First-principles data

crystal & functional & remark & adsorption energy referenced to the isolated gas-phase atom (negative if bound) [eV] \\
\hline
individual Ni adatom on Cu(100) at +1.5% (tensile) in-plane biaxial strain & DFT-PBEsol & the same calculation in r2SCAN+rVV10 missed its lab check on metal adatoms & -4.125 \\
isolated Pt(ads) on biaxially strained W(110) (ε = −3%, compressive) & r2SCAN+rVV10 & this method missed its lab check on metal adatoms & -6.851 \\